First-principles data

When hexagonal AsC2InTi4 (space group P-6m2) is calculated with HSE12s, the volume is 13.9 Å³/atom.
We ran GFN1-xTB (tight binding) on tetragonal Al3As2P (space group I-4m2) (-1% (001) biaxial strain) and found that its volume is 21.3 Å³/atom.